Calculated properties

According to LDA, TiSi₃O₈ [C2/m, monoclinic] has a hole eff. mass (directional harmonic avg.) of 1.439 m0. At the GGA-PBE level, HfTiO₄ [Pmmm, orthorhombic] (shear strain of +6.75% between the [100] and [010] directions) shows a hole eff. mass (directional harmonic avg.) of 2.586 m0, an energy relative to the unstrained structure of 17.88 meV per atom and a shearing stress of 7.212 GPa.